Simulation summary

rhombohedral GdNiAl4Ge2 (space group R-3m); r²SCAN; calculated density 5.24 g/cm^3; energy above the convex hull of competing phases -46 meV per atom; cohesive energy per atom 4.40 eV atom⁻¹; DOS at EF 0.17 per eV per atom